First-principles data

Task: estimate the scalar-relativistic ωB97M-V result for an isolated pair of neutral Rh and Tl atoms (lowest electronic state found, head-on collision, by centre-of-mass energy) (remark: not checked against measurements).
Answer: closest-approach distance at 300 eV 0.998 Å, closest-approach distance at 1000 eV 0.750 Å and closest-approach distance at 3000 eV 0.551 Å